compound  symmetry  functional  interband ε2 at 0.5 eV  interband ε2 at 0.75 eV  interband ε2 at 1 eV  interband ε2 at 1.25 eV  interband ε2 at 1.5 eV  interband ε2 at 2 eV
TaRu2Be  Fm-3m  r²SCAN  78  19  4.5  4.3  11  19